Computed values

We ran HSE06 ΔSCF on r2SCAN+rVV10 geometries on an O atom (in C3H8AlO2; bonded to C and Al, and to Ga of the surface) of the adsorbed product of the step O-AlMe(OiPr)* + H2O → O-Al(OH)(OiPr)* + CH4 (earlier: AlMe2(OiPr) monomer binds at O-H and loses Me as CH4) on amorphous InGaZnO$_4$ with a surface OH density of 6.9 nm⁻² (coverage 0.86 per nm²) (remark: not checked against measurements; one small patch, and a learned potential made the glass; the surface is metastable, as it has a lower form; the product may have lower forms) and found that its shift in oxygen 1s binding energy from that of oxygen bonded to carbon and aluminum in dimethylaluminium isopropoxide vapour is 0.37 eV.
When an O atom (bonded to 1 Al at 1.88 Å and 2 Zr at 2.05 to 2.14 Å; 2.8 Å from the defect's centre; 1.7 Å into the amorphous ZrO2 from the interface) at an O vacancy (charge +2; 3.1 Å into the amorphous ZrO2 from the interface) in a stack of amorphous ZrO2 on amorphous Al2O3 is calculated with HSE06 ΔSCF (remark: atoms' shifts narrowly missed their lab check; one small model of the interface; includes a wider rearrangement of the stack), the ΔE$_B$(O 1s) referenced to the average line position inside the a-ZrO$_2$ layer without the defect is 1.24 eV.
We ran HSE06 ΔSCF on an O atom (bonded to 4 Hf at 2.09 to 2.26 Å; 5.3 Å into the orthorhombic HfO2 from the interface) in a stack of orthorhombic HfO2(100) on amorphous SiO2 (remark: atoms' shifts narrowly missed their lab check; one small model of the interface) and found that its ΔE$_B$(O 1s) relative to the average in the orthorhombic HfO$_2$ interior is 0.27 eV.
We ran PBEsol ΔSCF on r2SCAN+rVV10 geometries on an O atom (in C3H10NOSi; bonded to H and Si; accepting an H bond from O, donating an H bond to O) of the adsorbed product of the step O-SiMe2(NMe2)* + H2O → O-SiMe(NMe2)(OH)* + CH4 (earlier: SiMe2(NMe2)2 binds at O-H and loses NMe2 as HNMe2) on α-cristobalite SiO2(101) with 4.9 single silanols per nm² (coverage 0.61 per nm²) (remark: not checked against measurements; the product may have lower forms) and found that its O 1s binding energy shift relative to O bonded to 2 H in gas-phase H$_2$O is -1.74 eV.